compound, space group, functional, remark, result, measured
Li2TiS3, "Immm, orthorhombic", DFT (r2SCAN), -, enthalpy of formation -1.51 eV atom⁻¹, -
U2SbN2, I4/mmm, DFT (r2SCAN), -, density 11.04 g cm⁻³; energy relative to the most stable decomposition products -171 meV per atom; cohesive energy per atom 6.10 eV atom⁻¹; density of states at the Fermi level 0.47 per eV per atom, "density 11.116 g/cm³ ((Na0.25Bi0.75)2O2Cl type, X-ray density)"
BaCo2(AsO4)2, R-3, r2SCAN+U, the magnetic order is undecided, magnetization M 0.46 μB per atom, -
RbZn3As3, "Pm-3n, cubic", r2SCAN+rVV10, -, density 5.06 g cm⁻³; energy relative to the most stable decomposition products 75 meV per atom; cohesive energy per atom 2.47 eV atom⁻¹; density of states at the Fermi level 0.49 per eV per atom, -
Au3O2(CO3), "C2/m, monoclinic", r2SCAN+rVV10, -, density 8.83 g cm⁻³; energy relative to the most stable decomposition products 68 meV per atom; cohesive energy per atom 4.20 eV atom⁻¹, -
Ba2PbI6, "P-62m, hexagonal", HSE06+D3, -, theoretical direct band gap 3.66 eV; density 6.15 g cm⁻³; energy relative to the most stable decomposition products 1 meV per atom, -
Ba8Mn13Pt3O40, P2/m, r2SCAN+U, the magnetic order is undecided, magnetization M 0.42 μB per atom, -
Ta2Be2C3, P63/mmc, DFT (r2SCAN), -, enthalpy of formation -0.36 eV atom⁻¹, -
CuSn2P2, R-3m, DFT-PBE, -, density 5.62 g cm⁻³; energy relative to the most stable decomposition products 168 meV per atom; cohesive energy per atom 3.29 eV atom⁻¹; density of states at the Fermi level 0.32 per eV per atom, -
MgAlSe2Br, "P3m1, trigonal", DD-r2SCANH with spin-orbit coupling, -, theoretical energy gap 3.50 eV, -
Ba2TiTaO6, "Fm-3m, cubic", DFT (r2SCAN), -, enthalpy of formation -3.33 eV atom⁻¹, -
MgF2·5H2O, C2/c, r2SCAN+D3, -, V/N 8.7 Å³ per atom, -